Calculated properties

hexagonal Ru in P6_3/mmc, interstitial N paired with Cl sitting off-centre in the Ru vacancy, supercell with 96 lattice sites by PBEsol on rescaled r²SCAN geometries (remark: not checked against measurements; may include binding to the vacancy beside Cl; the interaction reaches far, so further shells and periodic images may matter) => binding energy of the lowest-energy configuration found (positive = attractive) 1.040 eV
one F atom on free-standing graphene with a 21.8° tilt boundary of pentagons and heptagons by r²SCAN+rVV10 (remark: barely checked against measurements) => BE at the most stable site (vs. gas-phase atom, positive if bound) 2.11 eV, adsorption energy vs ½ F2 at the lowest-energy site -1.27 eV, deepest-site energy with respect to the adsorbed atom on the undefected layer -0.59 eV
one Sc atom on free-standing monolayer 1H-WS2 with O in place of one S of the upper face by r²SCAN+rVV10 (remark: this method missed its lab check) => binding strength at the deepest site, measured from the isolated atom (positive if bound) 3.09 eV, penetration transition-state energy vs. free atom 1.23 eV, energy change on moving one Sc atom from the bulk to its most stable site 1.10 eV, relative energy of the pass-through transition state (zero: Sc atom in its bulk) 5.43 eV, energy change from an adatom on the pristine sheet to the most stable site -1.22 eV, energy relative to an adatom on the pristine sheet at the transition state for passing through 3.10 eV
one P atom on suspended 1H-WSe2 monolayer with a closest-spaced top–bottom pair of Se vacancies by HSE06-D3(BJ) on r²SCAN+rVV10 geometries (remark: barely checked against measurements) => BE at the most stable site (vs. gas-phase atom, positive if bound) 5.20 eV, deepest-site energy with respect to the adsorbed atom on the undefected layer -4.68 eV
cubic Mo in Im-3m, substitutional Cl-Cl pair on Mo sites, supercell with 108 lattice sites by PBEsol on rescaled r²SCAN geometries (remark: the same calculation in r2SCAN missed its lab check on indium's pairs in Cu and Ag; the two sharing one site, which wasn't tried, may be lower) => binding energy of the lowest-energy configuration found (positive = attractive) 0.778 eV
one Ca atom on free-standing monolayer 1H-WS2 with a vacancy of one W and all its six S neighbours by HSE06+rVV10 on r²SCAN+rVV10 geometries (remark: the same calculation in r2SCAN+rVV10 missed its lab check; the empty opening is metastable) => binding strength at the deepest site, measured from the isolated atom (positive if bound) 5.45 eV, penetration transition-state energy vs. free atom -4.94 eV, energy change from an adatom on the pristine sheet to the most stable site -4.49 eV, energy relative to an adatom on the pristine sheet at the transition state for passing through -3.98 eV
cubic Ir in Fm-3m, Al-F complex (substitutional Al and off-center substitutional F on two Ir sites), 4.41 Å pair in a 108-site cell, parent sites 4.72 Å apart, 1 host atom common to both first shells, F–Ir coordination number 3 by PBEsol on rescaled r²SCAN geometries (remark: the same calculation in r2SCAN missed its lab check on indium's pairs in Cu and Ag; may include binding to the vacancy beside F) => binding energy (positive for attraction) 0.042 eV
Nb in Im-3m, Ta-O pair (Ta on Nb's site and interstitial O), 108-site supercell, 2.04 Å apart, sharing 4 host neighbours, O beside 5 Nb by RPBE on rescaled r²SCAN geometries (remark: not checked against measurements) => binding energy (positive for attraction) -0.034 eV
one Sc atom on free-standing graphene with a divacancy rebuilt as three pentagons and three heptagons by rev-vdW-DF2 on r²SCAN+rVV10 geometries (remark: the same calculation in r2SCAN+rVV10 missed its lab check) => binding strength at the deepest site, measured from the isolated atom (positive if bound) 3.65 eV, penetration transition-state energy vs. free atom 1.37 eV, energy change from an adatom on the pristine sheet to the most stable site -2.10 eV, energy relative to an adatom on the pristine sheet at the transition state for passing through 2.92 eV
cubic Cu in Fm-3m, Al-W complex formed by replacing two Cu atoms with one Al and one W, supercell of 108 sites, pair distance 2.66 Å, ideal sites 2.53 Å apart, 4 shared host neighbours by PBEsol on rescaled r²SCAN geometries (remark: the same calculation in r2SCAN missed its lab check on indium's pairs in Cu and Ag; may not be converged with the k-mesh) => binding energy (positive for attraction) 0.012 eV
one Cr atom on free-standing pristine graphene, at 2% biaxial tension by rev-vdW-DF2 on r²SCAN+rVV10 geometries (remark: the same calculation in r2SCAN+rVV10 missed its lab check) => binding strength at the deepest site, measured from the isolated atom (positive if bound) 0.50 eV, penetration transition-state energy vs. free atom 6.50 eV
one Na atom on free-standing pristine graphene, at 4% biaxial tension by rev-vdW-DF2 on r²SCAN+rVV10 geometries (remark: the same calculation in r2SCAN+rVV10 missed its lab check) => binding strength at the deepest site, measured from the isolated atom (positive if bound) 1.09 eV, penetration transition-state energy vs. free atom 11.00 eV